- InGa3S5 (indium gallium sulfide) in R32, (10-10) face: r2SCAN+rVV10 surface energy 0.26 J/m2
- NdVO4 (neodymium vanadium oxide) in P21/c, (010) face: DFT (r2SCAN) surface energy 0.66 J/m2
- Ca3Rh4Ge13 (calcium rhodium germanide) in Pm-3n, (100) face: DFT (r2SCAN) surface energy 0.88 J/m2
- Nb4C3 (niobium carbide) in C2/c, (13-1) face: r2SCAN+rVV10 surface energy 3.06 J/m2
- Sc17Mo3TcO36 (scandium molybdenum technetium oxide) in P1, (001) face: DFT (r2SCAN) surface energy 0.90 J/m2
- LiTa2B6 in P6/mmm, (20-21) surface: DFT (r2SCAN) surface energy 2.90 J/m2
- Sn2SeS in R3m, (0001) surface: r2SCAN+rVV10 surface energy 0.14 J/m2
- polar orthorhombic HfO2 in Pca21, (110) face: DFT (r2SCAN) surface energy 1.76 J/m2